Calculated properties

Sc$_4$RhPd$_2$Zn in #166 was studied in DFT-r2SCAN, where its plasma frequency equals 4.88 eV, its rms Fermi velocity equals 5.48 ×10⁵ m/s, its resistivity times mean free path equals 11.9 ×10⁻¹⁶ Ω m², its lowest plasma frequency equals 4.82 eV, its highest plasma frequency equals 4.99 eV and its resistivity times mean free path along best axis equals 11.4 ×10⁻¹⁶ Ω m².
Nb5Si3P in P63/mcm was studied in DFT-r2SCAN, where its elastic constant (C11) equals 327 GPa, its elastic constant (C12) equals 145 GPa, its elastic constant (C13) equals 154 GPa, its elastic constant (C33) equals 211 GPa and its elastic constant (C44) equals 107 GPa.
GaNb$_4$Te$_4$Se$_4$ in #216 was studied in r2SCAN+rVV10, where its mean Bader charge (Ga) equals 0.68 e, its mean Bader charge (Nb) equals 1.31 e, its mean Bader charge (Te) equals -0.66 e and its mean Bader charge (Se) equals -0.83 e.
Within DFT-r2SCAN, VNi$_2$Pd$_6$ in #12 (remark: metallic, and in good metals electrons carry most of the heat) is found to have a bulk over shear modulus of 2.56, a longitudinal sound speed of 5.00 km/s, a transverse sound speed of 2.54 km/s, a mean sound speed of 2.84 km/s, a Debye temperature of 353 K and a minimum lattice thermal conductivity of 0.97 W/(m K).
Within r2SCAN+U+rVV10, Mn$_2$TeI$_8$ in #12 is found to have a band centre from the valence band top (filled shells, I 5p) of -1.73 eV.
Within DFT-r2SCAN, SrMg$_2$Ga in #63 is found to have an interband ε2 (3 eV) of 7.2 and an interband ε2 (5 eV) of 2.7.
AgZn2MnSe4 in I-42m was studied in DFT-r2SCAN, where its field gradient Vzz (Mn) equals -2.68 ×10²¹ V/m², its field gradient's asymmetry (Mn) equals 0.00, its quadrupole coupling size (Mn) equals 21.4 MHz, its highest NQR line (Mn) equals 6.41 MHz, its field gradient Vzz (Se) equals -2.24 ×10²¹ V/m² and its field gradient's asymmetry (Se) equals 0.36.
Within r2SCAN+U, Cu$_2$Fe$_2$Ge$_4$O$_{13}$ in #11 is found to have a hole mass (along a) of 9.5 m_e and a hole mass (along b) of 13 m_e.
Within DFT-r2SCAN, K2CeW3O12 in R-3m is found to have an energy of formation of -2.52 eV/atom.
Cr$_4$RhIr in #216 was studied in DFT-r2SCAN (remark: metallic, and in good metals electrons carry most of the heat), where its bulk over shear modulus equals 2.02, its longitudinal sound speed equals 6.46 km/s, its transverse sound speed equals 3.53 km/s, its mean sound speed equals 3.94 km/s, its Debye temperature equals 510 K and its minimum lattice thermal conductivity equals 1.4 W/(m K).
Ba3Ca12Mg in P4/mmm was studied in DFT-r2SCAN, where its absorption of a small sphere in water (400 to 700 nm) equals 64 μm²/μm³ and its absorption of a small sphere in water (700 to 1350 nm) equals 7.4 μm²/μm³.
UWC$_2$ in #62 was studied in DFT-r2SCAN, where its volume equals 12.7 Å³/atom.
Sr$_2$InN in #63 was studied in r2SCAN+rVV10, where its elastic constant (C44) equals 34.6 GPa, its elastic constant (C55) equals 22.1 GPa and its elastic constant (C66) equals 20.5 GPa.
monoclinic Ce₂PbRb₃S₆ in C2/m, No. 12 was studied in DFT-HSE06, where its theoretical least direct gap equals 0.27 eV.
PrCoSi in P4/nmm was studied in DFT-r2SCAN, where its largest spin moment within a sphere without 4f moments equals 0.85 μB.
HgIn4Se3 in Pmn21 was studied in r2SCAN+rVV10 (remark: elastically unstable), where its elastic constant (C44) equals 7.6 GPa, its elastic constant (C55) equals 6.4 GPa and its elastic constant (C66) equals -4.1 GPa.